DFT results

At the HSE06-D3(BJ)//r2SCAN+rVV10 with a CCSD(T) cluster correction level, the etch step (*N)2(*NH)TiF + HF(g) + H2O(g) → (*N)2TiF2···*NH2 + H2O(g) (HF adding across the Ti-N back bond (to *NH), with H2O as the proton's relay; Ti in place of the reacting Si atom) on β-Si3N4(0001) with 6.0 NH2 and 6.0 NH per nm² (1.50 nm² cell) (remark: r2SCAN+rVV10 missed its lab check on barriers; a lower path may exist) shows an activation barrier (from the adsorbed state) of 0.93 eV, a transition-state energy (relative to the separated reactants) of -0.24 eV and a reverse barrier (from the adsorbed products) of 0.98 eV.
At the PBE0-D3(BJ) level, gaseous MnBr3 shows a Mn-Br distance (centre to ligand) of 2.289 Å, an intrinsic atomic orbital charge on the central Mn of 1.25 e and a Bader charge on the central Mn of 1.37 e.
According to r2SCAN+rVV10, a short-circuited capacitor of tetragonal P4mm BaTiO3(001) with TiC(001) electrodes (17 cation planes thick, ending in TiO2, rock-salt TiC strained to fit the film, abrupt single-domain model, planes counted from the interface that the polarization points away from) (remark: not checked against measurements; the electrode is strained by up to 8.2%) has an out-of-plane polar cation-anion offset in cation plane 13 of 0.09 Å, an out-of-plane polar cation-anion offset in cation plane 14 of 0.07 Å, an out-of-plane polar cation-anion offset in cation plane 15 of 0.07 Å, an out-of-plane polar cation-anion offset in cation plane 16 of 0.10 Å and an out-of-plane polar cation-anion offset in cation plane 17 of -0.01 Å.
According to scalar-relativistic r2SCAN, a free pair of neutral copper and gallium atoms (Φ = V/VC, with VC the bare-nucleus Coulomb repulsion, lowest electronic state found) (remark: not checked against measurements) has a screening function (2 Å apart) of -0.000296.
According to harmonic transition-state theory on rev-vdW-DF2, the reaction Ti(CH3)2Cp2* + H* → Ti(CH3)2(Cp)* + CpH* on Al-terminated Al3Ti(110) (remark: this method missed its lab check on barriers; only an estimate, as no saddle converged) has a log10 of the forward rate constant in s⁻¹ (200 °C, per site at unit coverages) of -6.9, a log10 of the forward rate constant in s⁻¹ (300 °C, per site at unit coverages) of -3.3, a log10 of the forward rate constant in s⁻¹ (400 °C, per site at unit coverages) of -0.8 and a log10 of the backward rate constant in s⁻¹ (300 °C, per site at unit coverages) of -5.0.
According to r2SCAN on r2SCAN+rVV10 geometries, the reaction Ta-O + HF → Ta-F + H-O of one molecule with one Ta-O bond in amorphous phase of Ta2O5 (single 2.01 Å bond picked for low TS energy, attacked Ta 5-fold coordinated by O, leaving O 3-fold coordinated by Ta with its other bonds at 100° and 141° to this one) (remark: not checked against measurements; a learned potential made the glass; the search is unsure in glasses with a metal) has an energy of the molecule beside the bond before it reacts (relative to the free gas and the empty glass) of -0.49 eV.
According to transition-state theory on optB88-vdW//r2SCAN+rVV10, (cyclopentadienyl)tris(dimethylamido)hafnium adsorbed on a full inhibitor layer of ethanol (bound by EtOH → C2H5O* + ½ H2; 4.7 per nm²), less one molecule per cell, on clean Cu(111) surface (10 Pa gas pressure, 1.48 nm² cell) (remark: not checked against measurements; the inhibitors move aside, over an unknown barrier; with estimated vibrations) has a log10 of the equilibrium fractional coverage by the intact molecule, ignoring reactions (250 °C) of -6.2.
At the DD-RSH-CAM level, the W_Y defect in cubic yttrium(III) oxide (8a site, CN = 6 (O), d_avg = 2.28 Å) (remark: the carriers may be the host's own; a charge may not be stable) shows a lowest stable charge of -1 e.
At the r2SCAN level, an O atom (bonded to 1 In and 3 Zn at 2.02 to 2.17 Å) (the higher in coupling of 2 such) in amorphous ternary oxide containing indium and zinc in a mole ratio of 1 to 3 (quenched structure 4, no defects) (remark: such values missed their lab check; a learned potential made the glass) shows a quadrupole coupling C_Q of ¹⁷O of 3.31 MHz and a field-gradient asymmetry η of 0.42.
At the PBEsol level, P42/nmc-phase Hf0.5Zr0.5O2 whose cation sites are 12.5% Fe and whose O sites are 3.12% vacant, the vacancies compensating the dopant (unstressed, disorder represented by a single Hf14Zr14Fe4O62 quasirandom cell) (remark: not checked against measurements; the tetragonal cell is distorted, and is tetragonal only on average) shows a shortest edge of the pseudocubic cell of 5.051 Å, a middle edge of the pseudocubic cell of 5.073 Å and a longest edge of the pseudocubic cell of 5.135 Å.
According to a mean-field microkinetic model on RPBE//rev-vdW-DF2 (worse than guessing on published processes), thermal ALD of molybdenum films on Mo(321) from MoO2Br2, with B2H6 as the second reactant (doses: 10 Pa for 2 s then 100 Pa for 10 s, with 5 s purges) (remark: this model missed its lab check; every site acts as a step edge in the model; saturation is unsure, as dense layers rebuild the surface; no growth of Mo, with solid B favoured; that may be false, as this functional puts deposition too far uphill) has a net Mo growth per cycle (200 °C) of 0.00 atoms/nm², a net Mo growth per cycle (300 °C) of 0.00 atoms/nm² and a net Mo growth per cycle (400 °C) of -0.025 atoms/nm².
At the HSE06 level, the Sb_Ga defect in alpha-gallia in R-3c (chemical potentials referenced to the elemental phases) (remark: not checked against measurements) shows a formation energy with Fermi level in mid gap of 1.23 eV, a most stable charge with Fermi level in mid gap of 2 e, a formation energy with Fermi level at valence band top (charge +2) of -3.40 eV and a formation energy with Fermi level at valence band top (charge 0) of 4.38 eV.
At the ωB97M-V//r2SCAN+rVV10 level, the ligand transfer F* + GaCl3 → Cl* + GaFCl2, which hands Cl to a top Zn atom (originally bonded to 4 F and 1 O) on fluorinated wz-ZnO(10-10), 11.9 F nm⁻² (1.34 nm² slab cell) (remark: not checked against measurements; a surface atom is also pulled from its site; other bonds change too; the product has a lower form; the surface is metastable, as it has a lower form) shows a reaction energy (from the separated reactants to the separated products) of 1.13 eV and a desorption energy of the gaseous product of 2.51 eV.
According to PBEsol, tungsten at the coincidence-lattice interface of molybdenum (110) with the nitrogen-terminated (0001) face of WC-type TaN (area per solute 1.05 nm², supercell with 15:14 surface cells, rotation angle 0.4°, in-plane strains in TaN of 1.4% and -0.7%) (remark: the same calculation in r2SCAN missed its lab check; an idealized interface, with no sites tried inside the TaN; the fracture surfaces are metastable) has a Rice-Wang change in the work of separation per solute atom (negative if embrittling) (solute on the Mo fracture surface) of 0.02 eV.
According to TASK on r2SCAN+rVV10 geometries, a T-phase (P4mm) KNbO3 (001) layer between two grounded Pd (001) contacts (17 cation planes thick, ending in KO, fcc Pd strained to fit the film, abrupt single-domain model) (remark: the same calculation in HSE06 missed its lab check) has an electron barrier (interface that the polarization points away from) of 1.85 eV, an electron barrier (interface that the polarization points toward) of 0.99 eV, a hole barrier (interface that the polarization points away from) of 0.59 eV and a hole barrier (interface that the polarization points toward) of 1.45 eV.
At the r2SCAN + Boltzmann transport with electron-phonon scattering level, AlB2-type titanium diboride in P6/mmm (remark: this method missed its lab check) shows a phonon-limited resistivity at 295 K (along a) of 6.08 μΩ cm, a phonon-limited resistivity at 295 K (along c) of 7.73 μΩ cm, a phonon-limited resistivity at 295 K (from the conductivity's mean over directions) of 6.54 μΩ cm and an electron mean free path at 295 K, as ρλ over the phonon-limited resistivity of 34.4 nm.
At the HSE06 level, the K_Al defect in aluminum arsenide shows a highest stable charge of 1 e and a lowest stable charge of -2 e.
At the optB88-vdW//rev-vdW-DF2 level, NH3(a) + O(a) → NH2(a) + OH(a) on Al3Ta(110) (Al-terminated) (remark: the same calculation in rev-vdW-DF2 missed its lab check) shows an activation barrier from the separately adsorbed reactants of 0.49 eV.
According to HSE06, the In_C defect in diamond (carbon) (remark: not converged with the cell's size; the host's gap may be too narrow; not checked against measurements) has a transition level above valence band (+1/0) of 0.73 eV, a transition level below conduction band (+1/0) of 4.57 eV, a transition level above valence band (0/-1) of 1.58 eV and a transition level below conduction band (0/-1) of 3.72 eV.
According to transition-state theory on r2SCAN+rVV10, one HF molecule in amorphous phase of Si4O5N2 (bottleneck of one cell, d(center–nearest atom) = 1.86 Å in the unperturbed host, guest–host d_min = 1.43 Å for H···O) (remark: not checked against measurements; a learned potential made the glass; may hold only below about 10^3 Pa; for the intact gas, which may also react with the glass; the gas reacts beyond the saddle; uncertain by an order of magnitude or more; a real film may be far more permeable) has a log10 of the permeability in mol/(m s Pa) (that cell's, dilute gas, 25 °C) of -19.6.
According to rev-vdW-DF2, the reaction CH3CH(CH3)OH* → CH3CH(CH2)OH* + H* on Ni(111) has a C-H distance in the transition state (breaking bond) of 1.53 Å, a magnitude of the transition state's imaginary frequency (rigid slab) of 917 cm-1, a net Bader charge on the adsorbate in the transition state of -0.12 e and a zero-point correction to the forward barrier of -0.16 eV.
At the LAK on r2SCAN geometries level, an O atom (bonded to 1 In, 1 Ga and 2 Zn; 2.73 Å from the defect) at interstitial H (charge -1; as H on metal; nearest metals Zn at 1.6 Å, Zn at 1.8 Å, In at 2.7 Å, In at 2.7 Å and Zn at 3.2 Å) in amorphous InGaZnO4 (remark: such values missed their lab check; a learned potential made the glass; usually not the lowest form at this charge; includes a lasting rearrangement of the glass) shows a quadrupole coupling C_Q of ¹⁷O of 3.41 MHz.
According to a mean-field microkinetic model on RPBE//rev-vdW-DF2 (worse than guessing on published processes), thermal ALD of Rh on Rh(211) from RhCp(CO)2, then N2H4 (doses: 10 Pa for 2 s then 100 Pa for 10 s, with 5 s purges) (remark: this model missed its lab check; every site acts as a step edge in the model; the precursor already loosens a ligand as it lands; the model has no sink for the precursor's carbon, so any that stays limits growth; no growth of Rh, with solid C favoured; that may be false, as this functional puts deposition too far uphill; not yet steady) has a net Rh growth per cycle (200 °C) of 0.00 atoms/nm².
According to PBE0-D3(BJ)//ωB97X-D3(BJ), the gas-phase dissociative electron attachment e⁻ + WO2F2 → WO2F + F⁻ (remark: not checked against measurements) has a thermochemical threshold energy at 0 K of 2.75 eV.